a monoclinic Mo₂AsS₂(010) slab (space group P2₁/m, no. 11) (6.3 Å film) was studied in PET-OMAD-S (machine-learned potential), where its surface energy σ equals 1.4 J/m2. Within M05-2X, monoclinic MgCd₄HgS₆ (space group Cm, no. 8) is found to have a computed largest spacing between adjacent energy levels near the Fermi level of 4.206 eV and a computed HOMO-LUMO energy gap ΔEHL of 4.206 eV.